Simulation summary

LAK on r²SCAN geometries run on amorphous InGaZnO4 with a low mass density of 4.75 g cm⁻³, Zn atom (bonded to 4 O; 3.14 Å from the defect) at an O vacancy (charge +2; the missing O was bonded to 1 In, 1 Ga and 2 Zn; nearest metals Zn at 2.0 Å, Ga at 2.1 Å, Zn at 2.1 Å, In at 2.9 Å and Zn at 3.1 Å) (remark: such values missed their lab check; a learned potential made the glass) finished: quadrupole coupling C_Q of ⁶⁷Zn = 31.6 MHz